DFT results

Formula & Symmetry & System & Functional & Remark & Result \\
\hline
ordered In$_{0.5}$Ga$_{0.5}$As & - & gallium recoil atom, CuAu-ordered ZB, knock-on atom with 4 As neighbours, 144-atom box at 0 K, recoil direction [-0.41 -1 -0.02], 41° off the nearest bond, undeflected path passing 1.3 Å from the As atom 4.7 Å ahead, single 24.8 eV recoil run & HSE06 on r²SCAN geometries & not checked against measurements & E$_{stored}$ (relaxed defect configuration) 5.66 eV \\
silicon carbide & P6$_3$mc, hexagonal & carbon recoil atom, 4H stacking, 192-atom box at 0 K, recoil from one of the crystallographically distinct sites, bound to 4 silicon atoms, knock-on direction tilted about 3° from [10$\bar{1}$0] and 59° from aiming at a bonded neighbour, with the Si atom 3.5 Å ahead lying 0.7 Å off the recoil line & r²SCAN molecular dynamics & not checked against measurements; run without spin, though a magnetic state lies lower & stored energy of the relaxed damage for a recoil energy of 32.6 eV 11.71 eV \\
gallium antimonide & F$\bar{4}$3m, cubic & antimony recoil atom, single 15.7 eV recoil along [0.17 -1 0.01] in a 144-atom cell at 0 K, 4-fold Ga coordination, launched 48° from the vector to a bonded neighbour, initial line of flight passing 1.8 Å from the Ga atom 4.8 Å ahead & RPBE on r²SCAN geometries & not checked against measurements & E$_{stored}$ (relaxed defect configuration) 1.27 eV \\
alumina & - & aluminum recoil atom, structure: corundum, PKA coordination: 6 O, cell: 190 atoms, temperature: 0 K, recoil angle to [000$\bar{1}$]: ~3°, angle from head-on to a bonded neighbor: 61°, impact parameter: 0.2 Å (Al atom 3.8 Å ahead), recoil energy: 15.7 eV, one trajectory & RPBE on r²SCAN geometries & not checked against measurements & E$_{stored}$ (relaxed defect configuration) 2.32 eV \\